1. reaction Ni(tmeda)Cl2* → Ni(tmeda)Cl* + Cl* on Al/Ni-terminated NiAl(110), tmeda: tetramethylethylenediamine: RPBE//rev-vdW-DF2 (remark: may be bound too weakly, as this method favours another spin; further bonds break past the saddle) activation energy (E_a) relative to the adsorbed reactant state 0.37 eV, E_TS − E(gas-phase reactant) 0.29 eV